Relaxed structures from a DFT study of these cases:
- an O vacancy with added H and OH near the interface of Si4O5N2 on Si(001)
- an O vacancy near the interface of Si4O5N2 on Si(001)

They can include metastable forms and reference structures, such as a clean host or a free molecule. Learned potentials proposed many of the starting structures, and made any amorphous part.

A periodic cell (H8N22O54Si154), relaxed in r2SCAN:
238
Lattice="11.5491 0 0 0 11.5491 0 -0.5436 -0.5228 28.8671" pbc="T T T"
O 10.915 7.313 0.166
O 0.393 11.341 0.294
O 3.303 11.315 0.323
Si 10.299 11.416 0.491
Si 2.19 3.545 0.633
Si 9.297 3.844 0.593
O 5.141 6.014 0.594
Si 4.945 11.246 0.63
Si 4.565 7.526 0.658
Si 5.196 3.276 0.829
Si 9.472 7.448 1.012
Si 2.267 7.58 1.021
Si 1.843 11.342 1.117
Si 9.56 1.782 1.814
O 5.557 8.066 1.834
Si 5.465 5.228 2.04
Si 1.783 5.511 2.012
Si 9.547 9.581 1.961
Si 5.483 1.45 2.138
Si 1.831 1.821 2.222
Si 9.366 5.519 2.242
Si 5.532 9.655 2.288
Si 1.814 9.417 2.38
Si 7.582 1.714 3.264
Si 11.352 1.851 3.411
Si 11.399 5.549 3.427
Si 7.378 5.604 3.425
Si 7.612 9.649 3.392
Si 3.638 5.548 3.502
Si 11.334 9.451 3.513
Si 3.69 1.717 3.626
Si 3.685 9.558 3.739
Si 7.493 3.643 4.735
Si 7.492 7.607 4.709
Si 7.58 -0.071 4.821
Si 11.352 7.491 4.809
Si 11.362 11.441 4.783
Si 3.695 3.677 4.914
Si 11.376 3.694 4.859
Si 3.693 7.503 4.87
Si 3.638 11.441 5.049
Si 9.405 7.524 6.134
Si 1.743 3.674 6.237
Si 5.64 3.663 6.216
Si 9.412 3.692 6.163
Si 1.732 7.527 6.184
Si 5.633 7.55 6.185
Si 5.654 11.421 6.222
Si 9.477 11.435 6.192
Si 1.666 11.428 6.254
Si 9.417 5.622 7.539
Si 1.708 9.467 7.534
Si 9.445 9.469 7.506
Si 1.723 1.773 7.614
Si 5.625 1.76 7.598
Si 9.455 1.784 7.571
Si 1.743 5.621 7.576
Si 5.647 5.619 7.551
Si 5.613 9.475 7.551
Si 3.678 1.747 8.924
Si 7.539 1.748 8.946
Si 3.696 5.627 8.914
Si 7.533 5.622 8.948
Si 11.353 5.626 8.923
Si 3.647 9.49 8.871
Si 7.539 9.479 8.903
Si 11.357 9.476 8.901
Si 11.364 1.772 8.96
Si -0.174 -0.171 10.31
Si 3.66 -0.176 10.285
Si 7.529 -0.176 10.319
Si -0.174 3.692 10.292
Si 3.685 3.674 10.262
Si 7.527 3.673 10.274
Si -0.172 7.58 10.272
Si 3.661 7.59 10.253
Si 7.534 7.576 10.278
Si 9.442 3.643 11.619
Si 1.769 3.658 11.635
Si 5.604 3.675 11.624
Si 9.465 7.6 11.628
Si 5.585 7.653 11.607
Si 1.763 -0.18 11.686
Si 5.569 -0.176 11.659
Si 9.46 -0.171 11.685
Si 1.75 7.552 11.655
Si 9.491 5.613 12.848
Si 5.553 5.686 12.839
Si 5.57 1.744 13.007
Si 9.444 1.752 13.046
Si 1.761 5.583 12.969
Si 1.742 1.751 13.05
Si 1.804 9.453 13.081
Si 5.613 9.512 13.116
Si 9.456 9.479 13.085
Si 7.526 5.781 14.045
Si -0.208 5.452 14.265
Si 3.715 5.656 14.296
Si -0.188 1.698 14.432
Si 7.486 1.727 14.374
Si 3.676 1.786 14.415
Si -0.141 9.402 14.414
Si 3.707 9.445 14.535
Si 7.556 9.621 14.517
Si 7.339 3.862 15.282
Si -0.094 7.361 15.581
Si 7.537 7.551 15.604
Si 3.639 3.771 15.717
Si -0.186 -0.244 15.807
Si 3.712 -0.108 15.818
Si -0.27 3.6 15.822
Si 3.737 7.447 15.869
Si 7.619 -0.009 16.047
Si 9.071 3.871 16.752
Si 5.628 4.435 16.794
Si 9.5 7.1 16.795
Si 1.736 6.729 16.914
Si 5.779 6.787 16.948
Si 1.724 4.293 17.015
Si 1.729 0.155 17.052
H 1.716 1.653 17.053
Si 5.571 -0.027 17.287
N 9.286 5.441 17.42
Si 9.676 -0.034 17.467
O 8.304 2.77 17.777
O 5.344 10.111 18.163
O 6.04 3.951 18.346
H 1.545 7.308 18.257
N 5.649 1.344 18.422
N 9.801 7.643 18.442
O 10.245 1.149 18.493
O 1.998 3.702 18.531
O 6.267 6.952 18.513
O 9.463 10.247 18.462
Si 6.902 2.596 18.602
Si 9.703 6.008 18.958
Si 1.816 -0.037 19.403
Si 9.378 8.953 19.436
O 11.124 5.421 19.462
O 3.304 8.731 19.453
Si 4.398 9.949 19.493
N 3.548 -0.085 19.594
Si 4.536 1.327 19.786
Si 7.129 7.048 19.885
Si 10.846 1.386 20.003
N 1.027 1.522 19.953
Si 1.928 3.055 20.021
N 7.783 8.652 19.999
O 7.409 2.304 20.101
N 8.481 5.913 20.129
N 1.146 10.083 20.193
Si 2.068 8.612 20.546
N 3.485 2.533 20.569
O 1.333 7.109 20.619
O 7.531 -0.323 20.803
Si 0.445 5.711 20.805
O 10.308 9.101 20.807
O 5.381 9.674 20.751
O 10.505 0.079 20.878
O 10.139 2.577 20.861
H 6.141 6.822 20.941
O 1.346 4.32 20.961
Si 6.978 9.725 21.045
Si 7.047 1.173 21.229
Si -0.208 10.303 21.235
N 5.366 1.159 21.34
Si 9.013 5.639 21.737
N 10.752 5.873 22.028
O 2.633 8.939 22.009
H 2.892 0.528 22.081
Si 3.877 1.612 22.069
Si 9.264 2.673 22.252
O 8.627 4.157 22.259
O 8.014 1.642 22.438
O 8.095 6.689 22.564
O 7.26 9.251 22.586
H 2.912 8.329 22.705
O 0.314 10.52 22.763
Si 7.216 7.806 23.317
O 5.629 7.394 23.39
O 10.209 2.402 23.533
O 3.956 2.044 23.643
Si 10.964 6.17 23.716
H 1.252 4.73 23.755
O 10.799 7.756 24.061
Si 0.972 10.937 24.207
H 7.087 4.373 24.349
N 0.872 5.483 24.316
O 2.5 -0.054 24.359
O 3.237 8.034 24.381
O 9.657 5.541 24.465
Si 4.732 7.476 24.733
O 0.09 0.606 24.802
Si 3.577 1.041 24.91
N 7.831 7.749 24.92
Si 10.465 1.693 24.963
N 0.884 9.486 25.117
N 7.124 4.945 25.183
Si 8.393 6.087 25.323
Si 10.902 8.766 25.331
O 4.902 0.261 25.427
O 4.611 5.998 25.409
O 9.79 9.931 25.42
O 9.171 0.933 25.579
Si 2.189 8.508 25.567
N 5.382 8.606 25.841
O 10.89 2.856 25.989
Si 1.352 5.557 25.978
Si 7.064 8.829 26.042
N 7.266 10.548 26.023
O 3.03 1.958 26.126
Si 5.754 5.122 26.192
O 1.807 7.087 26.244
Si 8.892 11.027 26.232
O 2.484 4.477 26.399
Si 5.925 -0.088 26.655
O 10.877 7.93 26.712
O 2.968 9.395 26.652
N 5.107 3.656 26.804
N 8.877 6.162 26.948
Si 3.406 3.285 27.014
N 0.012 5.275 27.024
Si 4.455 9.098 27.186
O 6.489 1.284 27.308
Si -0.409 3.643 27.367
O 6.305 6.021 27.438
Si 10.463 6.53 27.43
O 7.46 8.379 27.559
O 9.228 11.025 27.824
Si 6.088 2.738 27.938
N 5.103 10.532 27.89
Si 7.635 6.793 27.958
O 0.732 2.827 28.161
O 4.357 7.877 28.221
O 9.926 3.648 28.403
O 7.456 3.425 28.462
H 1.211 7.311 28.532
N 3.194 2.977 28.727

A periodic cell (H8N22O54Si154), relaxed in HSE06:
238
Lattice="11.5491 0 0 0 11.5491 0 -0.5436 -0.5228 28.8671" pbc="T T T"
O 10.915 7.304 0.164
O 0.387 11.347 0.319
O 3.297 11.314 0.341
Si 10.295 11.419 0.512
Si 2.189 3.556 0.644
Si 9.296 3.836 0.597
O 5.143 6.025 0.614
Si 4.936 11.246 0.636
Si 4.566 7.533 0.682
Si 5.18 3.287 0.834
Si 9.475 7.449 1.007
Si 2.267 7.579 1.046
Si 1.839 11.346 1.132
Si 9.563 1.784 1.832
O 5.554 8.072 1.856
Si 1.788 5.511 2.035
Si 9.55 9.579 1.971
Si 5.476 1.457 2.139
Si 5.46 5.234 2.054
Si 1.836 1.827 2.231
Si 9.368 5.52 2.241
Si 5.528 9.662 2.301
Si 1.811 9.421 2.394
Si 7.578 1.716 3.269
Si 11.356 1.855 3.421
Si 7.381 5.602 3.431
Si 11.397 5.551 3.436
Si 7.613 9.65 3.398
Si 3.639 5.553 3.519
Si 11.332 9.451 3.526
Si 3.692 1.721 3.635
Si 3.683 9.563 3.75
Si 7.493 3.643 4.741
Si 7.492 7.608 4.712
Si 7.58 -0.068 4.825
Si 11.351 7.491 4.817
Si 11.363 11.445 4.789
Si 3.697 3.679 4.924
Si 11.375 3.697 4.868
Si 3.692 7.508 4.88
Si 3.638 11.446 5.058
Si 9.403 7.525 6.138
Si 9.476 -0.11 6.195
Si 1.744 3.677 6.242
Si 5.643 3.665 6.223
Si 9.411 3.693 6.168
Si 1.731 7.528 6.19
Si 5.636 7.552 6.189
Si 5.656 11.423 6.225
Si 1.665 11.43 6.259
Si 9.416 5.623 7.541
Si 1.708 9.469 7.536
Si 9.445 9.472 7.507
Si 1.723 1.775 7.617
Si 5.627 1.76 7.601
Si 9.455 1.786 7.573
Si 1.744 5.624 7.58
Si 5.647 5.622 7.554
Si 5.615 9.478 7.553
Si 3.679 1.748 8.924
Si 7.541 1.748 8.947
Si 3.698 5.63 8.915
Si 7.533 5.625 8.949
Si 11.352 5.628 8.924
Si 3.647 9.492 8.87
Si 7.54 9.482 8.904
Si 11.357 9.479 8.901
Si 11.364 1.774 8.961
Si -0.174 -0.17 10.309
Si 3.66 -0.174 10.284
Si 7.53 -0.175 10.319
Si -0.173 3.695 10.289
Si 3.685 3.676 10.259
Si 7.528 3.674 10.271
Si -0.172 7.583 10.269
Si 3.661 7.593 10.251
Si 7.535 7.579 10.277
Si 9.443 3.644 11.614
Si 1.77 3.661 11.63
Si 5.605 3.674 11.617
Si 9.466 7.605 11.624
Si 5.585 7.657 11.602
Si 1.763 -0.178 11.683
Si 5.571 -0.176 11.656
Si 9.461 -0.169 11.682
Si 1.749 7.556 11.651
Si 9.494 5.615 12.838
Si 5.553 5.686 12.826
Si 5.572 1.746 13
Si 1.743 1.755 13.043
Si 9.446 1.755 13.039
Si 1.762 5.587 12.963
Si 1.804 9.456 13.077
Si 5.614 9.513 13.113
Si 9.457 9.482 13.083
Si 7.526 5.784 14.028
Si -0.206 5.455 14.255
Si 3.72 5.656 14.284
Si -0.187 1.703 14.423
Si 7.487 1.731 14.365
Si 3.677 1.788 14.405
Si -0.141 9.406 14.411
Si 3.707 9.446 14.528
Si 7.556 9.626 14.512
Si 7.343 3.868 15.268
Si -0.092 7.361 15.574
Si 7.541 7.548 15.586
Si 3.642 3.773 15.703
Si -0.186 -0.236 15.799
Si 3.707 -0.104 15.808
Si -0.27 3.607 15.808
Si 3.746 7.443 15.853
Si 7.617 -0.001 16.039
Si 9.071 3.879 16.742
Si 5.631 4.44 16.776
Si 9.499 7.095 16.782
Si 1.746 6.722 16.891
Si 5.788 6.788 16.936
Si 1.727 0.172 17.042
H 1.713 1.672 17.023
Si 1.728 4.29 16.997
Si 5.563 -0.013 17.277
N 9.291 5.443 17.418
Si 9.675 -0.023 17.459
O 8.296 2.771 17.753
H 1.573 7.291 18.239
O 5.339 10.129 18.151
O 6.038 3.952 18.324
N 5.642 1.357 18.407
N 9.783 7.653 18.423
O 9.46 10.253 18.442
O 10.242 1.15 18.494
O 1.993 3.708 18.517
O 6.283 6.962 18.497
Si 6.899 2.6 18.583
Si 9.699 6.024 18.953
Si 1.819 -0.023 19.394
O 3.31 8.748 19.44
Si 9.377 8.965 19.419
O 11.12 5.451 19.463
Si 4.399 9.968 19.481
N 3.549 -0.068 19.579
Si 4.533 1.343 19.773
N 1.027 1.534 19.941
Si 7.136 7.066 19.874
Si 10.849 1.387 20
Si 1.925 3.068 20.008
N 7.787 8.671 19.994
O 7.409 2.303 20.079
N 8.484 5.936 20.129
N 1.161 10.094 20.186
Si 2.082 8.622 20.537
N 3.479 2.542 20.559
O 1.339 7.125 20.61
O 5.383 9.694 20.734
O 7.528 -0.312 20.819
Si 0.447 5.732 20.8
O 10.321 9.11 20.778
O 10.522 0.079 20.874
O 10.141 2.565 20.871
O 1.343 4.337 20.943
H 6.14 6.844 20.926
Si 6.975 9.735 21.043
Si 7.041 1.187 21.216
Si -0.194 10.303 21.223
N 5.362 1.18 21.32
Si 9.017 5.657 21.734
N 10.755 5.897 22.027
O 2.657 8.935 21.995
H 2.894 0.531 22.068
Si 3.874 1.619 22.055
O 8.644 4.169 22.243
Si 9.259 2.68 22.252
O 7.995 1.669 22.427
O 8.084 6.694 22.561
O 7.244 9.248 22.579
H 2.915 8.329 22.698
O 0.325 10.503 22.753
Si 7.202 7.808 23.313
O 5.619 7.396 23.393
O 10.18 2.401 23.547
O 3.96 2.04 23.631
H 1.238 4.735 23.75
Si 10.958 6.181 23.718
O 10.798 7.761 24.08
Si 0.969 10.934 24.198
N 0.858 5.481 24.316
O 2.489 -0.037 24.351
H 7.085 4.378 24.358
O 3.234 8.031 24.384
O 9.644 5.555 24.451
Si 4.729 7.478 24.74
O 0.072 0.595 24.777
Si 3.576 1.046 24.901
N 7.816 7.755 24.916
Si 10.457 1.684 24.968
N 0.886 9.489 25.118
N 7.123 4.952 25.186
Si 8.386 6.101 25.316
Si 10.906 8.769 25.349
O 4.89 0.255 25.427
O 4.618 6.003 25.417
O 9.785 9.922 25.456
O 9.174 0.924 25.6
Si 2.185 8.501 25.57
N 5.374 8.608 25.85
O 10.903 2.836 25.995
Si 1.343 5.552 25.975
Si 7.055 8.832 26.045
N 7.259 10.551 26.037
O 3.042 1.971 26.116
Si 5.759 5.128 26.199
O 1.798 7.08 26.238
Si 8.887 11.022 26.257
O 2.476 4.476 26.394
Si 5.909 -0.089 26.659
O 10.893 7.929 26.724
O 2.961 9.377 26.662
N 5.106 3.666 26.813
N 8.88 6.178 26.937
Si 3.405 3.294 27.012
N 0.003 5.267 27.019
Si 4.448 9.094 27.198
O 6.458 1.286 27.311
Si -0.418 3.637 27.368
O 6.315 6.019 27.447
Si 10.466 6.529 27.429
O 7.455 8.38 27.557
O 9.217 11.025 27.849
Si 6.073 2.738 27.947
N 5.089 10.532 27.895
Si 7.642 6.8 27.952
O 0.714 2.84 28.188
O 4.355 7.887 28.247
O 9.901 3.637 28.382
O 7.44 3.402 28.491
H 1.216 7.29 28.553
N 3.184 2.989 28.725
